Computed values

Compound & Symmetry & System & Theory & Distance from the Li atom to its nearest neighbour, Sb (charge -1) [Å] & Displacement of the Li atom from the lattice site (charge -1) [Å] & Distance from the Li atom to its nearest neighbour, Sb (charge -2) [Å] & Displacement of the Li atom from the lattice site (charge -2) [Å] \\
\hline
Al1 Ga1 Sb2 & #115 & lithium replacing aluminum, alloy with an ordered atomic arrangement & DD-RSH-CAM & 2.58 & 0.01 & 2.57 & 0.03 \\